Simulation summary

When Mo5Ta (Cmmm) (+2% (001) biaxial strain) is calculated with DFT-r2SCAN, the lattice constant a is 4.573 Å, the cell parameter along the b axis is 9.712 Å, the c-axis length is 4.408 Å, the density ρ is 11.21 g/cm³, the average nearest-neighbour interatomic distance is 2.722 Å and the shortest Mo–neighbor distance in the first coordination shell is 2.710 Å.
We ran DFT-r2SCAN on LiNbO3-type TiMgO3 (R3c) (remark: doubtful) and found that its electron effective mass m* is 1.87 m_0.
When CdHg4Se2Te3 (R3m) is calculated with DFT-r2SCAN, the lattice constant a is 4.541 Å, the c-axis length is 55.48 Å, the density ρ is 7.320 g/cm³ and the average nearest-neighbour interatomic distance is 2.753 Å.
We ran DFT-r2SCAN on AlAsO4 (I-4) and found that its lattice constant a is 5.093 Å, its c-axis length is 7.570 Å, its density ρ is 2.806 g/cm³, its average nearest-neighbour interatomic distance is 1.693 Å and its minimum pair distance r_min around Al sites is 1.747 Å. Experimentally, AlAsO4 (P3121) has a density of 3.25 g/cm³.
When AlN (P42/mnm) is calculated with DFT-PBEsol, the ΘD (elastic) is 833.5 K. When AlN (wurtzite, P63mc) is measured, the Debye temperature is 1150 K.
When PdSrH6 (R-3m) (uniaxial strain ∥ [0001]: -0.75%) is calculated with DFT-PBEsol, the static dielectric constant ε0 is 14.
We ran PET-OMat-S (machine-learned potential) on MoY3O6 (R-3) and found that its atomic volume is 15 A^3/atom.
We ran PBE0 on NbBi2KO6 (C2/m) (remark: without LO-TO splitting) and found that its highest-frequency Γ mode without LO–TO splitting is 862 cm-1.
We ran rVV10 on Bi2Sn2STe4 (R3m) (same cell size and shape as Ge2Bi2STe4) (remark: without LO-TO splitting) and found that its highest-frequency Γ mode without LO–TO splitting is 202 cm-1.
We ran PET-OMAD-S (machine-learned potential) on BiCaSrI (R3m) and found that its B0 is 23 GPa.
We ran DFT-PBEsol on Zn3HgMgS5 (R3m) and found that its wavenumber of the lowest-lying optical phonon at the Brillouin zone centre (negative if imaginary) is 27.13 cm-1.
When MoHfGe4 (C2/m) is calculated with PET-OMat-S (machine-learned potential), the atomic volume is 17 A^3/atom.
We ran DFT-PBEsol on YLuMg (I4mm) (same cell size and shape as MgLaY) (remark: doubtful: the average over energy may be far from the value at the Fermi level itself, and can even change the other way) and found that its D(E) averaged from about 0.2 eV below to about 0.2 eV above EF is 1.667 states/eV per atom.
When Ga2ZnSSe3 (P1) is calculated with PBEsol+D3(BJ), the hole conductivity effective mass (directional harmonic mean) is 0.293 m_0.
When Cs3KAu2Bi2 (Pm) is calculated with DFT-PBEsol, the formation energy per atom is -0.4 eV per atom.
When Ta2Ni4Al3Ga3 (I4/mmm) is calculated with r²SCAN+rVV10, the formation energy per atom is -0.4 eV per atom.
We ran DFT (LDA) on SnMg2SiN4 (I-42m) (uniaxial strain ∥ [100]: -4.5%) and found that its average high-frequency dielectric constant is 5.283 and its polarization-averaged long-wavelength refractive index is 2.299.
We ran DFT-PBEsol on Al3Ga2InAs4Sb2 (Cm) and found that its wavenumber of the lowest-lying optical phonon at the Brillouin zone centre (negative if imaginary) is 38.92 cm-1.
We ran MACE-MPA-0 (machine-learned potential) on AgPdYCa (F-43m) and found that its wavenumber of the lowest-lying optical phonon at the Brillouin zone centre (negative if imaginary) is 54.31 cm-1.
When HgCN2 (P21/c) is calculated with r²SCAN+rVV10 (remark: without LO-TO splitting), the highest-frequency Γ mode without LO–TO splitting is 2102 cm-1.
We ran DFT-r2SCAN on YLaCN2O2 (P3m1) and found that its wavenumber of the lowest-lying optical phonon at the Brillouin zone centre (negative if imaginary) is 104.5 cm-1.
When Ni3WTi4 (P4/mmm) is calculated with EAM (force field) (remark: doubtful: it relaxed to a cell whose proportions differ from the given one's by over 8%), the wavenumber of the lowest-lying optical phonon at the Brillouin zone centre (negative if imaginary) is 82.15 cm-1.
We ran DFT-HSE06 on Ta2Li2SeS3 (P3m1) (remark: doubtful: it includes the strain energy of another functional's geometry) and found that its formation energy per atom is -1.3 eV per atom.
We ran mBEEF on AlBaF6 (Fm-3m) and found that its atomic volume is 21 A^3/atom.